Calculations on Ag1 Cu2 P1 Te4 (I-42m, tetragonal) with WC (remark: without LO-TO splitting) yield a highest Γ-point phonon frequency of 295 cm⁻¹.
Calculations on Cr1 Fe1 H1 (Pmma, orthorhombic) with rVV10 (remark: without LO-TO splitting) yield a highest Γ-point phonon frequency of 1319 cm⁻¹.
Calculations on Al4MnPd5 (P4/mmm) with SevenNet-l3i5 (machine-learned potential) (remark: not the ground state; doubtful: it relaxed to a cell whose proportions differ from the given one's by over 8%; without LO-TO splitting) yield a highest Γ-point phonon frequency of 309 cm⁻¹.
With PET-OMat-S (machine-learned potential), we obtain for Ba2 Fe3 O5 (Cmmm, orthorhombic) (remark: doubtful: it relaxed to a cell whose proportions differ from the given one's by over 8%; without LO-TO splitting) a highest Γ-point phonon frequency of 537 cm⁻¹.
Calculations on C2 Ga1 Mo3 (P63/mmc, hexagonal) with HSE06 (remark: without LO-TO splitting) yield a highest Γ-point phonon frequency of 681 cm⁻¹.
Calculations on Ge1 Mn1 O6 Sc2 (R3, rhombohedral) with PET-OMat-S (machine-learned potential) (remark: without LO-TO splitting) yield a highest Γ-point phonon frequency of 629 cm⁻¹.
With LDA, we obtain for Ca1 H2 Te2 (P-3m1, trigonal) (remark: without LO-TO splitting) a highest Γ-point phonon frequency of 1963 cm⁻¹.
Calculations on C8H5ClP4 (P-1, triclinic) with PET-OMat-S+D3(BJ) (machine-learned potential) (remark: without LO-TO splitting) yield a highest Γ-point phonon frequency of 3091 cm⁻¹.
Calculations on Ag1 Cd1 In1 Se4 Si1 (I-4, tetragonal) with PET-OMat-S (machine-learned potential) (remark: without LO-TO splitting) yield a highest Γ-point phonon frequency of 208 cm⁻¹.
With EAM (force field), we obtain for Ti5Co6Ni (Immm) (remark: doubtful: it relaxed to a cell whose proportions differ from the given one's by over 8%; without LO-TO splitting) a highest Γ-point phonon frequency of 314 cm⁻¹.
With PET-MAD-S 1.6 (machine-learned potential), we obtain for Au1 Na1 Se1 (P63/mmc, hexagonal) (remark: without LO-TO splitting) a highest Γ-point phonon frequency of 162 cm⁻¹.
Calculations on C4 Cr1 Nb2 Zr1 (C2/m, monoclinic) with MACE-MPA-0 (machine-learned potential) (remark: without LO-TO splitting) yield a highest Γ-point phonon frequency of 669 cm⁻¹.
Calculations on Hf2 Ru1 V1 (P4/mmm, tetragonal) with MACE-MPA-0 (machine-learned potential) (remark: not the ground state; without LO-TO splitting) yield a highest Γ-point phonon frequency of 189 cm⁻¹.
Calculations on Fe7 N2 Tl1 (P4/mmm, tetragonal) with PET-OMat-S (machine-learned potential) (remark: without LO-TO splitting) yield a highest Γ-point phonon frequency of 634 cm⁻¹.
Calculations on Mg2 O7 Ta2 (C2/m, monoclinic) with r2SCAN (remark: without LO-TO splitting) yield a highest Γ-point phonon frequency of 965 cm⁻¹.
With PET-OMat-S (machine-learned potential), we obtain for Ga1 Mn2 N1 Ru1 (P4/mmm, tetragonal) (remark: without LO-TO splitting) a highest Γ-point phonon frequency of 587 cm⁻¹.
With HSE06, we obtain for Cu1 Ir2 Pt1 (P4/mmm, tetragonal) (remark: without LO-TO splitting) a highest Γ-point phonon frequency of 238 cm⁻¹.
Calculations on Pd3Al (I4/mmm) with PET-OMAD-S (machine-learned potential) (remark: without LO-TO splitting) yield a highest Γ-point phonon frequency of 236 cm⁻¹.
With r2SCAN, we obtain for ordered NiSn0.25Si0.75 (Cmm2, orthorhombic) (remark: without LO-TO splitting) a highest Γ-point phonon frequency of 349 cm⁻¹.
With EAM (force field), we obtain for Ag2 Co2 Ni1 (I4mm, tetragonal) (remark: without LO-TO splitting) a highest Γ-point phonon frequency of 267 cm⁻¹.
Calculations on Cr5W4 (P-3m1) with PET-OMat-S (machine-learned potential) (remark: without LO-TO splitting) yield a highest Γ-point phonon frequency of 297 cm⁻¹.
Calculations on Ag2 P1 Sb1 Sr2 (P-6m2, hexagonal) with HSE12 (remark: without LO-TO splitting) yield a highest Γ-point phonon frequency of 192 cm⁻¹.
With PBEsol, we obtain for Ba2 Bi1 Cu4 Sn3 (P-4m2, tetragonal) (remark: without LO-TO splitting) a highest Γ-point phonon frequency of 170 cm⁻¹.
With HSE06+D3(BJ), we obtain for C2H4N2S2 (P21/c, monoclinic) (remark: without LO-TO splitting) a highest Γ-point phonon frequency of 3290 cm⁻¹.
Calculations on FeTi2Si2 (P4/mbm) with SevenNet-0 (machine-learned potential) (remark: without LO-TO splitting) yield a highest Γ-point phonon frequency of 452 cm⁻¹.
Calculations on YIr2Zn3 (P6/mmm) with PET-OMAD-S (machine-learned potential) (remark: without LO-TO splitting) yield a highest Γ-point phonon frequency of 276 cm⁻¹.
With PBEsol, we obtain for Al2PoTe2 (Imm2) (remark: without LO-TO splitting) a highest Γ-point phonon frequency of 328 cm⁻¹.
Calculations on Hf2 Mn1 Sn2 Zr4 (Amm2, orthorhombic) with r2SCAN (remark: without LO-TO splitting) yield a highest Γ-point phonon frequency of 221 cm⁻¹.
Calculations on HfZr2PdNi3As4 (Pm) with SevenNet-l3i5 (machine-learned potential) (remark: without LO-TO splitting) yield a highest Γ-point phonon frequency of 251 cm⁻¹.
With MACE-MPA-0 (machine-learned potential), we obtain for Ga1 Mo4 Ni1 S8 (F-43m, cubic) (remark: without LO-TO splitting) a highest Γ-point phonon frequency of 465 cm⁻¹.
Calculations on Na2TlCl5 (I4mm) with PBEsol (remark: without LO-TO splitting) yield a highest Γ-point phonon frequency of 284 cm⁻¹.
Calculations on Cs3K2AuP2 (R-3m) with PET-OMat-S (machine-learned potential) (remark: without LO-TO splitting) yield a highest Γ-point phonon frequency of 280 cm⁻¹.